Computed values

Ba8Ge2P in #12 / r²SCAN / resistivity times mean free path along worst axis: 155 ×10⁻¹⁶ Ω m² / spin polarisation of current: 14 %